Within r2SCAN meta-GGA, Sc3RuAl3Ge2 (space group P-62m) is found to have a shear modulus μ of 80.9 GPa, a Young's modulus of elasticity of 195 GPa, a lateral contraction ratio ν of 0.21, a calculated density of 4.90 g cm⁻³, a bulk modulus B of 111 GPa and a universal anisotropy index A^U of 0.18.
NaAlSe2 (space group I4/mcm) was studied in r2SCAN meta-GGA, where its shear modulus μ equals 12.0 GPa, its Young's modulus of elasticity equals 31.9 GPa, its lateral contraction ratio ν equals 0.33, its calculated density equals 3.73 g cm⁻³, its bulk modulus B equals 30.5 GPa and its universal anisotropy index A^U equals 14.